Crystal & System & Functional & Remark & Result \\
\hline
unsupported 5-cation-layer ZrO2 (111) slab cleaved from the cubic Fm-3m phase & at -1.5% biaxial strain, bare, held to its symmetry & PBEsol on r2SCAN+rVV10 geometries & not checked against measurements; keeps its phase only while its symmetry is held & surface energy (mean of both faces, relative to the equally strained crystal) 0.9 J/m2; energy relative to the bulk monoclinic (P21/c) phase without strain 393.1 meV per cation; magnitude of the difference between its faces' vacuum levels 0.00 eV \\
a free-standing (110) film of 8 cation layers cut from monoclinic (P21/c) HfO2 & with 2 × (O replaced by 2 F) on each face per 38 Å² cell & r2SCAN on r2SCAN+rVV10 geometries & not checked against measurements & surface energy (mean of both faces, relative to the crystal and free HF and H2O at 0 K) -0.4 J/m2; energy relative to the bulk monoclinic (P21/c) phase and free HF and H2O at 0 K -106.2 meV per cation; energy change from the bare film (per O replaced by 2 F, taking up HF and giving off H2O, negative if favorable) -2.390 eV; magnitude of the difference between its faces' vacuum levels 0.00 eV \\
vacuum-separated Hf0.5Zr0.5O2 (110) slab containing 4 cation planes and constructed from the tetragonal structure (space group P42/nmc) & indexing cell: 3.6 × 3.6 × 5.2 Å, cation order: alternating Hf/Zr planes, H2O coverage: 2 per 26 Å² cell on each face & one-shot HSE06 on r2SCAN+rVV10 orbitals and geometries & the same calculation in r2SCAN+rVV10 missed its lab check & surface energy (mean of both faces, relative to the crystal and free H2O at 0 K) -0.1 J/m2 \\